DFT results

Task: estimate the r²SCAN+rVV10 result for the band of the bend of OH bonded to Hf and Si (mixed with the torsion of OH bonded to Si; the lower in wavenumber of 2 such; one mode per cell) at the reacting site before the step O-H* + (O)2HfCl2* → (O)3HfCl* + HCl (earlier: HfCl4 binds at O-H and loses Cl as HCl, then the grafted group loses Cl as HCl to another O-H) on amorphous SiO2 with 4.1 OH per nm² (1.5 nm² cell) (remark: such values missed their lab check in r2SCAN+rVV10; one small patch, and a learned potential made the glass; less sure, as it couples to atoms that were held).
Answer: harmonic vibrational frequency 513 1/cm and harmonic frequency with H replaced by D 384 1/cm

Q: What does DFT-r2SCAN give for H_i near the Si3N4/GaN interfaces (polar faces of GaN) (0.2 Å into the amorphous Si3N4 from interface 2, the N face, (000-1), of GaN against Si3N4, bonded to 1 N at charge +1, bonded to 1 N at charge -1) (remark: one site in one model; the H stays a proton, with its electrons on the stack's own atoms; its depth differs with its charge; the same calculation in HSE06 missed its lab check)?
A: The (+1/-1) charge transition level above the VBM of GaN is 2.25 eV.

Task: estimate the PBE0-D3(BJ)//ωB97X-D3(BJ) result for gaseous Ru(MeCp) (name: (methylcyclopentadienyl)ruthenium) (remark: not checked against measurements).
Answer: adiabatic ionisation energy 5.54 eV and vertical electron affinity 0.47 eV

Q: What does harmonic transition-state theory on optB88-vdW//rev-vdW-DF2 give for the conversion of surface-bound Zn(C2H5)2F and MoOF3 into surface-bound MoO(C2H5)F3 and Zn(C2H5)F on Mo(110) (remark: the same calculation in rev-vdW-DF2 missed its lab check on barriers; a bond is so stretched that an adsorbate may be little more than its pieces; the barrier may be far too high, as the path may not begin at the reactant's lowest pose; only an estimate, as no saddle converged)?
A: The log10(kf/s⁻¹) at 200 °C, per site at unit coverages is -1.2, the log10(kf/s⁻¹) at 300 °C, per site at unit coverages is 1.2 and the log10(kf/s⁻¹) at 400 °C, per site at unit coverages is 2.9.

Q: What does r²SCAN ΔSCF give for a Zn atom (neighbours O at 1.91, 1.94 and 2.21 Å; H at 1.55 Å; nearest metal Zn at 2.77 Å; 1.55 Å from the defect) at an O vacancy holding one H (charge -1; as H on metal; the missing O was bonded to 2 In and 1 Zn; nearest metals In at 2.1 Å, In at 2.1 Å, Zn at 2.2 Å, Zn at 2.7 Å and Zn at 3.6 Å) in underdense amorphous InGaZnO4 of density 4.75 g/cm³ (remark: not checked against measurements; a learned potential made the glass; metals trap two of the electrons, and in HSE06 such forms are almost never as stable as charge +1; without the cell's charged background, about 0.2 eV higher per unit of positive charge)?
A: The ΔBE(Zn 2p) relative to the Zn mean in the defect-free film is -0.32 eV.

Task: estimate the RPBE-D3//r²SCAN+rVV10 result for AlMe2Cl adsorbed on bare rutile SnO2(110) (molecular adsorption, coverage 0.78 nm⁻²) (remark: not checked against measurements; depends on the slab's thickness; counts from the monomer, though the vapour can be largely dimers; at best metastable, as a reacted form is lower in r2SCAN+rVV10).
Answer: adsorption energy (negative if bound) -2.38 eV

Q: What does B2GP-PLYP-D3(BJ)//ωB97X-D3(BJ) give for dissociative ionization of gas-phase SiH2(SH) by electron impact to give SiH(SH)⁺ + H + 2e⁻ (remark: not checked against measurements)?
A: The thermochemical onset at 0 K is 10.96 eV.

Task: estimate the r²SCAN+rVV10 result for lone lithium atom on a free-standing one-layer 1T-SnS2 membrane with two S vacancies, one in each face and as near each other as possible (adatom at its binding site) (remark: this method missed its lab check).
Answer: out-of-plane distance from the center plane of the sheet 2.87 Å